cubic ordered Cd0.25Hg0.75Te (P-43m) was studied in PBEsol+D3(BJ), where its energy of mixing from CdTe and HgTe in the F-43m structure equals 2.976 meV/atom.